Computed values

amorphous InGaZnO4 (cooled at 270 K/ps), Ga atom (bonded to 4 O; 3.06 Å from the defect) at an O vacancy (charge 0; the missing O was bonded to 2 In and 1 Ga; nearest metals In at 1.7 Å, In at 2.1 Å, Ga at 2.4 Å, Ga at 3.1 Å and Ga at 3.4 Å)
functional: LAK on r²SCAN geometries
remark: such values missed their lab check; a learned potential made the glass; the structure isn't a minimum in HSE06
⁷¹Ga C_Q: 15.9 MHz